- RhSnSr (space group P4/nmm): r2SCAN mean atomic volume 26 Å³/atom